First-principles data

crystal, symmetry, system, functional, result
C6H6N2O2Te, "P-1, no. 2", -, MACE-MPA-0+D3(BJ) (machine-learned potential), Hill-averaged shear modulus G_H 7.18 GPa; Young's modulus (Voigt–Reuss–Hill average) 18.91 GPa; Poisson's ratio ν_H in the Hill approximation 0.316
Ce2LiCuO2S2, P21/m, -, SevenNet-l3i5 (machine-learned potential), Hill-averaged shear modulus G_H 34.49 GPa; Young's modulus (Voigt–Reuss–Hill average) 88.86 GPa; Poisson's ratio ν_H in the Hill approximation 0.288; longitudinal wave velocity of the polycrystalline aggregate 4.551 km/s; aggregate shear-wave velocity V_S 2.482 km/s; θ_D from the mean sound velocity 323.3 K
Sn3NO4F3, "R3, no. 146", -, SevenNet-l3i5 (machine-learned potential), Hill-averaged shear modulus G_H 3.05 GPa; Young's modulus (Voigt–Reuss–Hill average) 8.32 GPa; elastic stiffness constant C11 12.56 GPa; elastic stiffness constant C12 10.50 GPa; elastic stiffness constant C13 2.97 GPa; elastic stiffness constant C33 34.71 GPa
TiReAs2, "Pmc21, no. 26", -, PET-OMat-S (machine-learned potential), Hill-averaged shear modulus G_H 77.62 GPa; Young's modulus (Voigt–Reuss–Hill average) 198.1 GPa; Poisson's ratio ν_H in the Hill approximation 0.276; longitudinal wave velocity of the polycrystalline aggregate 5.081 km/s; aggregate shear-wave velocity V_S 2.827 km/s; θ_D from the mean sound velocity 368.8 K
Ir2PtPd, "P4/mmm, no. 123", -, SevenNet-l3i5 (machine-learned potential), Hill-averaged shear modulus G_H 80.51 GPa; Young's modulus (Voigt–Reuss–Hill average) 219.6 GPa; elastic stiffness constant C11 422.5 GPa; elastic stiffness constant C12 157.4 GPa; elastic stiffness constant C13 222.4 GPa; elastic stiffness constant C33 373.6 GPa
InBi, "Fm-3m, no. 225", -, PET-OMAD-S (machine-learned potential), Hill-averaged shear modulus G_H 16.86 GPa; Young's modulus (Voigt–Reuss–Hill average) 45.27 GPa; elastic stiffness constant C11 108.8 GPa; elastic stiffness constant C12 17.48 GPa; elastic stiffness constant C44 7.34 GPa; Poisson's ratio ν_H in the Hill approximation 0.343
InZrN2, "P4/mmm, no. 123", on the lattice of YZrN2, PET-OMat-S (machine-learned potential), Hill-averaged shear modulus G_H 58.73 GPa; Young's modulus (Voigt–Reuss–Hill average) 155.4 GPa; elastic stiffness constant C11 238.8 GPa; elastic stiffness constant C12 84.26 GPa; elastic stiffness constant C13 106.8 GPa; elastic stiffness constant C33 246.6 GPa
AgCd2InSe4, I-42m, -, PET-OMAD-S+D3(BJ) (machine-learned potential), Hill-averaged shear modulus G_H 13.51 GPa; Young's modulus (Voigt–Reuss–Hill average) 37.54 GPa; elastic stiffness constant C11 67.50 GPa; elastic stiffness constant C12 52.54 GPa; elastic stiffness constant C13 51.62 GPa; elastic stiffness constant C33 64.93 GPa
C18H14N2O2Se2, "P21/c, no. 14", -, SevenNet-0+D3(BJ) (machine-learned potential), Hill-averaged shear modulus G_H 5.96 GPa; Young's modulus (Voigt–Reuss–Hill average) 16.08 GPa; Poisson's ratio ν_H in the Hill approximation 0.349
ordered W0.5Mo0.5O3, "P4/nmm, no. 129", -, PET-OMAD-S (machine-learned potential), Hill-averaged shear modulus G_H 80.66 GPa; Young's modulus (Voigt–Reuss–Hill average) 203.2 GPa; elastic stiffness constant C11 299.8 GPa; elastic stiffness constant C12 177.5 GPa; elastic stiffness constant C13 77.91 GPa; elastic stiffness constant C33 144.7 GPa
Y3Pt2Au3, "P-62m, no. 189", -, SevenNet-0 (machine-learned potential), Hill-averaged shear modulus G_H 21.22 GPa; Young's modulus (Voigt–Reuss–Hill average) 59.09 GPa; elastic stiffness constant C11 113.3 GPa; elastic stiffness constant C12 83.19 GPa; elastic stiffness constant C13 76.32 GPa; elastic stiffness constant C33 124.1 GPa
Y4Sc3GaO12, "P-1, no. 2", -, MACE-MPA-0 (machine-learned potential), Hill-averaged shear modulus G_H 78.82 GPa; Young's modulus (Voigt–Reuss–Hill average) 203.7 GPa; Poisson's ratio ν_H in the Hill approximation 0.292; longitudinal wave velocity of the polycrystalline aggregate 7.264 km/s; aggregate shear-wave velocity V_S 3.934 km/s; θ_D from the mean sound velocity 566.8 K
Kr, "Fm-3m, no. 225", -, MACE-MPA-0+D3(BJ) (machine-learned potential), Hill-averaged shear modulus G_H 1.15 GPa; Young's modulus (Voigt–Reuss–Hill average) 2.98 GPa; elastic stiffness constant C11 3.37 GPa; elastic stiffness constant C12 2.05 GPa; elastic stiffness constant C44 1.66 GPa; Poisson's ratio ν_H in the Hill approximation 0.300
TiMo4Ru, "C2/m, no. 12", -, PET-OMat-S (machine-learned potential), Hill-averaged shear modulus G_H 85.34 GPa; Young's modulus (Voigt–Reuss–Hill average) 227.1 GPa; Poisson's ratio ν_H in the Hill approximation 0.330; longitudinal wave velocity of the polycrystalline aggregate 5.949 km/s; aggregate shear-wave velocity V_S 2.994 km/s; θ_D from the mean sound velocity 401.0 K
Co5Ni3Pt2, "Amm2, no. 38", -, EAM (force field), Hill-averaged shear modulus G_H 62.03 GPa; Young's modulus (Voigt–Reuss–Hill average) 168.6 GPa; Poisson's ratio ν_H in the Hill approximation 0.359; longitudinal wave velocity of the polycrystalline aggregate 4.770 km/s; aggregate shear-wave velocity V_S 2.235 km/s; θ_D from the mean sound velocity 331.8 K
VFeAs2, "Pmc21, no. 26", -, MACE-MPA-0 (machine-learned potential), Hill-averaged shear modulus G_H 66.61 GPa; Young's modulus (Voigt–Reuss–Hill average) 170.0 GPa; Poisson's ratio ν_H in the Hill approximation 0.276; longitudinal wave velocity of the polycrystalline aggregate 5.386 km/s; aggregate shear-wave velocity V_S 2.996 km/s; θ_D from the mean sound velocity 408.7 K